Relaxed structures from a DFT study of Y on Al's site at the threading mixed (a+c) dislocation in AlN (P63mc)

They can include metastable forms and reference structures, such as a clean host or a free molecule. Learned potentials proposed many of the starting structures, and made any amorphous part.

The defect in the dipole's cell (Al335N336Y, charge -1, net moment 1 μB), relaxed in r2SCAN:
672
Lattice="18.421 -18.8895 1.8583 18.7425 18.8895 -2.6399 0 0 9.9566" pbc="T T T"
N 22.885 11.664 -1.538
N 16.677 11.787 -1.466
Al 27.477 7.24 -1.392
N 19.817 11.715 -1.421
Al 25.928 9.859 -1.259
N 21.56 14.387 -1.265
N 15.206 14.656 -1.295
Al 13.478 9.968 -1.2
N 18.467 14.448 -1.226
Al 24.425 7.213 -1.073
Al 26.06 4.582 -1.033
Al 15.1 7.216 -1.024
Al 16.63 9.946 -0.959
Al 22.864 9.879 -0.995
Al 24.454 12.526 -1.009
Al 18.248 7.226 -0.896
Al 21.358 7.21 -0.912
Al 19.773 9.909 -0.894
Al 15.091 12.757 -0.949
N 20.415 17.116 -0.94
N 17.336 17.213 -0.893
Al 27.885 2.027 -0.753
Al 16.828 4.524 -0.811
Al 19.951 4.525 -0.776
Al 23.03 4.523 -0.842
Al 18.284 12.627 -0.783
Al 21.396 12.58 -0.812
Al 24.841 1.849 -0.677
Al 34.524 1.034 -0.575
Al 31.416 1.222 -0.602
Al 18.675 1.826 -0.588
Al 21.762 1.823 -0.611
Al 20.08 15.304 -0.552
Al 16.972 15.389 -0.566
Al 29.565 -0.508 -0.473
Al 26.641 -0.813 -0.411
N 31.87 4.69 -0.264
Al 18.94 18.041 -0.221
Al 9.446 0.455 -0.068
Al 33.411 3.72 -0.05
Al 28.527 -3.509 -0.039
N 7.094 4.406 -0.017
Al 6.563 0.783 0.066
Al 3.512 0.879 0.086
Al 13.173 -3.678 0.24
N 8.822 7.073 0.277
Al 30.268 -6.158 0.381
Al 5.432 3.54 0.396
N 28.981 4.641 0.357
N 10.373 9.859 0.394
N 10.375 4.26 0.467
N 27.433 7.252 0.487
N 8.716 -4.665 0.643
Al 8.622 3.432 0.599
N 11.961 7.105 0.622
N 25.891 9.884 0.625
Al 11.759 -6.369 0.72
Al 7.184 6.198 0.69
N 13.513 9.956 0.719
N 7.164 -7.272 0.802
Al 30.553 3.858 0.762
N 26.048 4.561 0.848
N 24.408 7.214 0.814
N 13.674 4.409 0.947
Al 29.013 6.399 0.909
N 15.119 7.198 0.889
N 16.657 9.931 0.944
N 22.845 9.892 0.897
N 24.411 12.564 0.878
Al 10.247 -9.017 0.991
Al 10.269 -3.872 1.008
Al 10.358 6.119 1.019
N 18.263 7.213 1.007
N 21.359 7.206 0.984
N 19.774 9.912 1.006
N 15.172 12.742 0.977
N 27.928 1.954 1.134
N 16.849 4.5 1.097
N 19.969 4.51 1.123
N 23.039 4.511 1.051
Al 11.927 8.972 1.145
Al 27.465 9.008 1.054
N 18.296 12.64 1.121
N 21.376 12.604 1.085
Al 8.737 -6.413 1.214
N 5.822 -4.572 1.179
N 24.863 1.825 1.224
N 32.696 -1.521 1.317
N 34.524 1.106 1.33
N 31.417 1.416 1.291
N 12.5 1.612 1.322
N 15.602 1.766 1.305
N 18.695 1.806 1.314
N 21.782 1.807 1.29
Al 25.976 6.347 1.321
Al 13.497 11.819 1.289
N 20.08 15.342 1.345
N 17.063 15.413 1.341
N 29.566 -0.533 1.411
Al 27.618 3.744 1.409
Al 13.551 6.261 1.393
Al 15.061 9.034 1.431
Al 24.401 8.987 1.38
N 7.801 -1.969 1.508
N 20.508 -0.901 1.519
N 23.585 -0.895 1.498
N 26.649 -0.839 1.486
Al 12.155 3.442 1.527
Al 22.921 6.308 1.547
N 4.742 -1.83 1.623
N 11.319 -1.332 1.634
N 14.347 -0.992 1.633
N 17.429 -0.912 1.561
Al 24.61 3.632 1.645
Al 16.705 6.322 1.582
Al 19.831 6.316 1.628
Al 18.213 9.018 1.572
Al 21.324 8.994 1.556
Al 16.692 11.728 1.578
Al 22.908 11.655 1.551
N 22.327 -14.383 1.721
Al 7.383 -3.748 1.74
N 19.221 -3.607 1.745
N 22.304 -3.612 1.71
N 25.402 -3.591 1.748
Al 15.316 3.588 1.704
Al 21.544 3.615 1.748
Al 19.827 11.692 1.66
N 18.926 18.088 1.674
N 19.217 -14.318 1.752
Al 32.406 -3.277 1.836
Al 34.322 -0.707 1.751
N 9.417 0.485 1.794
Al 18.445 3.62 1.766
N 33.384 3.816 1.822
Al 21.575 14.362 1.821
N 16.152 -14.251 1.922
N 20.927 -11.679 1.878
N 24.07 -11.743 1.921
N 22.532 -9.02 1.92
N 20.916 -6.312 1.863
N 24.03 -6.324 1.88
N 16.161 -3.628 1.863
N 28.521 -3.499 1.883
Al 31.319 -0.471 1.904
Al 23.367 0.919 1.928
Al 26.469 0.988 1.877
Al 29.562 1.38 1.947
Al 18.531 14.412 1.859
Al 15.543 14.456 1.893
Al 18.864 -17.947 1.991
N 17.829 -11.633 1.991
N 19.417 -8.985 1.961
N 25.67 -9.047 2.019
N 17.828 -6.301 1.961
N 27.165 -6.286 2.016
Al 4.397 -3.638 1.996
N 6.57 0.821 1.954
Al 14.125 0.839 2.004
N 3.527 0.908 1.983
Al 17.192 0.904 1.982
Al 20.276 0.912 1.965
N 16.332 -8.97 2.143
N 13.147 -3.755 2.106
Al 33.04 2.035 2.094
Al 20.412 17.09 2.136
Al 20.737 -15.282 2.236
N 14.768 -6.335 2.192
Al 19.006 -1.796 2.199
Al 22.086 -1.796 2.166
Al 25.175 -1.765 2.166
Al 28.273 -1.652 2.168
Al 11.177 0.524 2.177
Al 17.367 17.169 2.191
Al 17.671 -15.225 2.333
N 14.761 -11.595 2.273
N 30.321 -6.239 2.303
Al 15.941 -1.818 2.28
Al 9.49 -1.484 2.34
Al 6.356 -1.013 2.292
N 5.453 3.574 2.302
Al 22.467 -12.613 2.427
Al 20.788 -4.502 2.363
Al 23.885 -4.501 2.366
Al 12.898 -1.965 2.398
Al 3.264 -0.912 2.361
Al 19.37 -12.565 2.469
Al 20.971 -9.897 2.511
Al 24.087 -9.936 2.536
N 13.258 -8.966 2.464
Al 19.39 -7.193 2.522
Al 22.483 -7.212 2.475
Al 25.611 -7.212 2.55
Al 17.726 -4.499 2.451
Al 27.004 -4.44 2.469
N 8.639 3.438 2.491
N 30.413 3.738 2.536
Al 17.891 -9.869 2.631
N 11.709 -6.339 2.598
N 7.207 6.213 2.598
Al 16.312 -12.521 2.67
N 11.718 -11.591 2.69
Al 27.22 -9.975 2.711
Al 16.334 -7.195 2.7
Al 14.711 -4.546 2.658
Al 30.076 -4.405 2.745
Al 8.199 1.596 2.654
Al 5.122 1.748 2.67
Al 2.047 1.819 2.69
Al 28.742 -7.183 2.765
N 10.145 -3.657 2.777
Al 31.955 4.629 2.847
N 28.949 6.373 2.789
Al 14.831 -9.846 2.898
N 10.198 -8.992 2.871
N 10.41 6.113 2.941
N 27.416 8.987 2.938
Al 13.289 -7.203 3.022
Al 7.095 4.371 3.046
Al 13.289 -12.476 3.068
N 8.685 -6.36 3.092
Al 11.702 -4.551 3.111
N 11.961 8.943 3.061
N 25.922 6.316 3.207
N 13.545 11.783 3.2
Al 11.78 -9.85 3.284
N 27.519 3.674 3.275
N 13.58 6.237 3.304
Al 8.791 7.069 3.339
N 15.09 9.014 3.342
N 24.365 8.971 3.269
N 12.138 3.447 3.42
N 22.883 6.284 3.442
N 22.892 11.661 3.44
Al 10.258 -7.247 3.462
N 24.547 3.593 3.537
Al 10.409 4.289 3.548
Al 29.082 4.626 3.471
N 16.707 6.301 3.488
N 19.814 6.294 3.528
N 18.226 9.001 3.474
N 21.309 8.986 3.452
Al 10.346 9.871 3.461
N 16.736 11.7 3.483
N 7.291 -3.662 3.604
N 34.373 -0.624 3.635
N 15.297 3.563 3.611
N 21.498 3.583 3.647
Al 27.478 7.24 3.586
N 19.834 11.701 3.559
N 32.6 -3.22 3.697
N 18.413 3.592 3.67
Al 11.939 7.118 3.681
Al 25.929 9.859 3.719
N 21.585 14.383 3.717
Al 8.84 -4.625 3.76
N 31.34 -0.481 3.771
N 23.319 0.883 3.83
N 26.424 0.949 3.781
N 29.532 1.328 3.837
Al 13.478 9.941 3.773
N 15.56 14.388 3.753
N 18.543 14.43 3.767
N 18.876 -17.918 3.891
Al 7.216 -7.258 3.899
N 4.348 -3.591 3.887
N 14.099 0.802 3.899
N 17.157 0.869 3.881
N 20.233 0.878 3.865
Al 26.062 4.58 3.946
Al 24.427 7.212 3.905
N 33.033 2.089 3.977
Al 13.649 4.454 4.008
Al 15.102 7.205 3.956
Al 16.657 9.899 4.02
Al 22.867 9.877 3.984
Al 24.457 12.525 3.969
Al 15.162 12.583 4.033
N 20.434 17.112 4.039
N 20.751 -15.255 4.137
N 18.965 -1.829 4.098
N 22.048 -1.828 4.067
N 25.146 -1.8 4.069
N 28.257 -1.692 4.067
N 11.157 0.552 4.051
Al 23.032 4.521 4.137
Al 18.256 7.211 4.083
Al 21.361 7.206 4.067
Al 19.779 9.899 4.085
N 17.377 17.177 4.094
N 17.674 -15.188 4.224
N 15.899 -1.858 4.176
N 9.434 -1.38 4.241
Al 32.799 -1.444 4.178
N 6.305 -0.958 4.193
Al 27.887 2.024 4.23
Al 16.829 4.519 4.168
Al 19.954 4.521 4.202
Al 18.296 12.607 4.186
Al 21.403 12.577 4.166
N 22.475 -12.592 4.329
Al 5.846 -4.597 4.276
N 17.681 -4.528 4.343
N 20.755 -4.526 4.262
N 23.865 -4.524 4.271
N 12.879 -2.022 4.276
N 3.225 -0.863 4.259
Al 24.843 1.847 4.303
N 19.366 -12.544 4.363
N 20.96 -9.89 4.409
N 24.09 -9.935 4.443
N 19.361 -7.202 4.417
N 22.467 -7.222 4.377
N 27.006 -4.47 4.379
Al 34.544 1.081 4.414
Al 31.4 1.285 4.391
Al 12.502 1.681 4.393
Al 15.587 1.798 4.38
Al 18.676 1.824 4.39
Al 21.764 1.821 4.368
Al 20.106 15.298 4.435
Al 17.044 15.352 4.45
N 17.867 -9.86 4.522
N 25.609 -7.23 4.461
N 14.648 -4.582 4.541
Al 29.59 -0.507 4.497
N 8.151 1.66 4.545
Al 17.395 -16.995 4.622
N 16.295 -12.492 4.555
N 27.238 -9.991 4.625
N 16.289 -7.207 4.588
N 30.136 -4.437 4.627
Al 7.752 -2.043 4.608
Al 17.416 -0.888 4.64
Al 20.494 -0.884 4.598
Al 23.577 -0.879 4.578
Al 26.657 -0.817 4.571
N 5.086 1.795 4.568
N 2.013 1.864 4.588
N 28.759 -7.217 4.676
Al 4.72 -1.862 4.7
Al 11.292 -1.211 4.73
Al 14.335 -0.947 4.709
N 31.868 4.7 4.714
Al 19.25 -14.351 4.835
Al 22.346 -14.411 4.796
N 14.791 -9.848 4.783
Al 19.213 -3.589 4.825
Al 22.295 -3.596 4.787
Al 25.402 -3.572 4.826
Al 18.957 18.035 4.755
N 13.245 -12.48 4.946
N 13.23 -7.229 4.906
Al 20.914 -6.299 4.941
Al 16.163 -3.601 4.949
Al 9.447 0.455 4.91
Al 33.41 3.736 4.936
Al 16.211 -14.288 5.016
Al 24.064 -11.751 4.991
Al 20.941 -11.69 4.957
Al 19.43 -8.981 5.043
Al 22.529 -9.015 4.995
Al 17.836 -6.288 5.045
Al 24.021 -6.31 4.953
N 11.615 -4.629 4.979
Al 28.57 -3.506 4.974
Al 6.564 0.783 5.044
N 7.094 4.406 4.96
Al 17.865 -11.645 5.078
Al 25.653 -9.04 5.088
Al 27.153 -6.27 5.083
Al 3.515 0.879 5.064
N 11.732 -9.869 5.165
Al 16.361 -8.968 5.232
Al 13.173 -3.678 5.218
N 10.198 -7.275 5.342
Al 14.79 -6.315 5.287
N 28.971 4.651 5.331
N 8.819 7.07 5.255
Al 14.817 -11.615 5.366
Al 30.281 -6.178 5.365
Al 5.432 3.54 5.374
N 10.373 4.256 5.444
N 10.368 9.85 5.371
N 27.429 7.257 5.465
Al 13.302 -8.978 5.559
N 8.719 -4.665 5.62
Al 8.621 3.43 5.577
N 11.956 7.092 5.599
N 25.889 9.887 5.604
Al 11.759 -6.369 5.698
Al 30.544 3.893 5.745
Al 7.183 6.197 5.668
N 13.5 9.905 5.691
Al 11.777 -11.617 5.789
N 7.168 -7.273 5.78
Al 32.389 -3.448 5.772
N 26.049 4.56 5.827
N 24.407 7.215 5.792
N 13.674 4.405 5.925
Al 29.008 6.407 5.889
N 15.12 7.184 5.869
N 16.668 9.897 5.931
N 22.843 9.895 5.876
N 15.151 12.524 5.927
N 24.405 12.566 5.857
Al 10.247 -9.017 5.969
Al 10.271 -3.87 5.987
N 23.04 4.511 6.03
Al 10.355 6.112 5.998
N 18.268 7.204 5.988
N 21.36 7.206 5.963
Al 27.462 9.011 6.033
N 19.772 9.912 5.987
N 32.751 -1.53 6.085
N 27.94 1.95 6.117
N 16.85 4.496 6.076
N 19.971 4.508 6.103
Al 11.915 8.951 6.126
N 18.267 12.63 6.095
N 21.364 12.606 6.063
Al 8.739 -6.413 6.192
N 5.83 -4.574 6.157
N 24.868 1.824 6.202
N 34.538 1.112 6.301
N 31.433 1.4 6.284
N 12.5 1.61 6.301
N 15.602 1.764 6.283
N 18.696 1.805 6.293
N 21.785 1.805 6.269
Al 25.975 6.347 6.299
Al 13.454 11.745 6.26
N 20.01 15.335 6.335
N 16.849 15.376 6.347
N 29.579 -0.544 6.37
Al 27.62 3.741 6.39
Al 13.549 6.255 6.373
Al 15.06 9.019 6.409
Al 24.399 8.989 6.358
N 17.378 -16.936 6.516
N 7.805 -1.969 6.486
N 17.43 -0.913 6.54
N 20.511 -0.902 6.498
N 23.591 -0.897 6.476
N 26.663 -0.844 6.466
Al 12.155 3.44 6.506
Al 22.921 6.309 6.526
Al 21.323 8.996 6.535
Al 22.9 11.658 6.529
Al 15.182 14.305 6.476
N 4.75 -1.831 6.601
N 11.319 -1.334 6.612
N 14.347 -0.992 6.611
Al 24.612 3.631 6.623
Al 16.707 6.317 6.561
Al 19.834 6.313 6.609
Al 18.218 9.007 6.556
Al 16.691 11.689 6.583
Al 19.813 11.699 6.634
N 22.328 -14.383 6.699
N 19.219 -14.316 6.73
Al 7.388 -3.748 6.719
N 19.223 -3.607 6.723
N 22.311 -3.612 6.688
N 25.424 -3.594 6.729
Al 34.355 -0.72 6.689
Al 15.316 3.586 6.683
Al 18.446 3.618 6.745
Al 21.545 3.613 6.726
N 18.927 18.084 6.65
N 20.918 -6.312 6.841
N 16.161 -3.628 6.841
Al 31.346 -0.512 6.82
N 9.418 0.485 6.772
N 33.384 3.813 6.804
Al 18.414 14.408 6.834
Al 21.536 14.363 6.799
N 16.154 -14.247 6.902
N 20.927 -11.678 6.856
N 24.069 -11.743 6.899
N 19.418 -8.984 6.939
N 22.532 -9.019 6.899
N 17.828 -6.3 6.939
N 24.032 -6.324 6.858
N 28.599 -3.506 6.871
N 6.572 0.821 6.933
Al 20.277 0.911 6.943
Al 23.37 0.918 6.906
Al 26.476 0.984 6.855
Al 29.58 1.359 6.934
Al 18.868 -17.946 6.968
N 17.83 -11.631 6.969
N 25.669 -9.047 6.998
N 27.169 -6.291 6.994
Al 4.408 -3.639 6.977
Al 14.125 0.838 6.983
N 3.531 0.907 6.962
Al 17.193 0.903 6.961
N 16.333 -8.969 7.121
N 13.145 -3.756 7.084
Al 22.09 -1.796 7.143
Al 25.184 -1.767 7.143
Al 28.297 -1.664 7.147
Al 33.049 2.027 7.075
Al 20.402 17.086 7.117
Al 20.738 -15.281 7.214
N 14.768 -6.335 7.17
Al 19.008 -1.796 7.178
Al 11.177 0.523 7.155
Al 17.354 17.196 7.161
Al 17.675 -15.22 7.314
N 14.762 -11.592 7.25
N 30.321 -6.287 7.271
Al 20.792 -4.502 7.341
Al 23.898 -4.5 7.343
Al 15.941 -1.818 7.258
Al 9.49 -1.484 7.319
Al 6.359 -1.013 7.271
Al 3.273 -0.913 7.34
N 5.453 3.574 7.281
Al 19.371 -12.564 7.447
Al 22.467 -12.613 7.406
N 13.258 -8.965 7.443
Al 17.727 -4.499 7.429
Al 27.054 -4.439 7.444
Al 12.898 -1.966 7.376
Al 20.971 -9.896 7.489
Al 24.086 -9.936 7.515
Al 19.39 -7.192 7.5
Al 22.485 -7.211 7.453
Al 25.613 -7.21 7.53
N 8.638 3.438 7.469
N 30.411 3.745 7.511
Al 16.313 -12.517 7.648
Al 17.891 -9.868 7.609
N 11.707 -6.338 7.576
Al 14.711 -4.546 7.636
N 32.038 -3.814 7.579
Al 8.2 1.597 7.633
Al 5.123 1.748 7.649
N 7.207 6.212 7.576
N 11.716 -11.588 7.669
Al 27.217 -9.977 7.69
Al 16.335 -7.194 7.678
Al 28.742 -7.185 7.748
Al 2.049 1.817 7.668
N 10.196 -8.99 7.85
Al 30.285 -4.439 7.798
N 10.141 -3.658 7.758
Al 31.956 4.627 7.828
N 28.947 6.374 7.769
Al 14.832 -9.843 7.877
N 10.41 6.113 7.921
N 27.414 8.988 7.917
Al 13.289 -12.467 8.048
Al 13.288 -7.202 8.001
Al 7.096 4.371 8.025
N 11.96 8.946 8.044
N 8.681 -6.358 8.071
Al 11.699 -4.551 8.09
N 25.92 6.318 8.186
N 24.362 8.973 8.247
N 13.517 11.805 8.183
Al 11.779 -9.847 8.263
N 27.518 3.678 8.254
N 13.58 6.24 8.283
Al 8.791 7.069 8.318
N 15.082 9.029 8.321
Al 10.255 -7.244 8.441
N 12.139 3.447 8.399
N 22.88 6.287 8.42
N 21.303 8.992 8.431
Al 10.343 9.871 8.437
N 24.545 3.595 8.515
Al 10.411 4.291 8.528
Al 29.083 4.626 8.453
N 16.704 6.307 8.466
N 19.808 6.302 8.508
N 18.207 9.027 8.459
N 7.281 -3.661 8.585
N 34.375 -0.638 8.555
N 15.297 3.564 8.589
N 18.412 3.594 8.648
N 21.496 3.585 8.625
Al 8.833 -4.624 8.74
N 31.286 -0.538 8.703
Al 11.94 7.123 8.661
N 20.232 0.879 8.843
N 23.316 0.884 8.807
N 26.42 0.951 8.758
N 29.533 1.329 8.824
N 18.879 -17.921 8.869
Al 7.211 -7.255 8.878
N 4.324 -3.592 8.869
N 14.099 0.802 8.877
N 17.157 0.87 8.86
Y 32.692 -2.074 9.042
N 22.044 -1.827 9.044
N 25.135 -1.798 9.045
N 28.235 -1.69 9.049
N 11.157 0.552 9.029
N 33.029 2.068 8.953
Al 13.65 4.457 8.987
N 20.752 -15.255 9.115
N 18.963 -1.829 9.076
N 17.677 -15.191 9.205
N 20.751 -4.526 9.239
N 23.853 -4.526 9.247
N 15.898 -1.858 9.154
N 9.432 -1.38 9.22
N 6.3 -0.958 9.172
N 3.218 -0.866 9.238
N 22.475 -12.593 9.307
N 19.366 -12.544 9.342
Al 5.831 -4.595 9.256
N 17.68 -4.528 9.321
N 26.973 -4.472 9.349
N 12.878 -2.022 9.254
N 20.96 -9.89 9.387
N 24.089 -9.935 9.421
N 19.36 -7.203 9.395
N 22.466 -7.222 9.355
N 25.605 -7.231 9.44
Al 12.502 1.682 9.371
Al 15.587 1.799 9.358
N 16.295 -12.493 9.533
N 17.866 -9.861 9.5
N 14.647 -4.582 9.519
N 8.15 1.66 9.523
N 5.084 1.795 9.547
Al 17.399 -16.999 9.61
N 27.236 -9.994 9.604
N 16.289 -7.208 9.566
N 30.03 -4.471 9.606
Al 7.748 -2.042 9.587
Al 17.415 -0.888 9.618
Al 20.492 -0.884 9.576
Al 23.57 -0.877 9.555
N 2.01 1.863 9.565
N 28.748 -7.225 9.661
Al 4.714 -1.862 9.68
Al 11.291 -1.211 9.709
Al 14.335 -0.947 9.688
Al 19.252 -14.352 9.815
Al 22.346 -14.411 9.775
N 14.791 -9.848 9.762
Al 19.211 -3.589 9.803
Al 22.289 -3.596 9.764
Al 25.384 -3.572 9.797
N 13.245 -12.48 9.925
Al 20.941 -11.69 9.936
N 13.23 -7.229 9.884
Al 20.913 -6.299 9.919
Al 24.019 -6.309 9.93
Al 16.162 -3.601 9.927
Al 16.212 -14.289 9.994
Al 24.064 -11.751 9.969
Al 19.43 -8.981 10.021
Al 22.529 -9.016 9.974
Al 17.836 -6.288 10.024
N 11.614 -4.63 9.958
Al 17.865 -11.646 10.057
N 11.731 -9.868 10.144
Al 25.653 -9.04 10.065
Al 27.15 -6.266 10.055
Al 16.361 -8.968 10.211
Al 14.818 -11.615 10.345
N 10.197 -7.275 10.32
Al 14.79 -6.315 10.265
Al 13.302 -8.978 10.538
Al 11.777 -11.617 10.768
N 17.366 -16.945 11.504
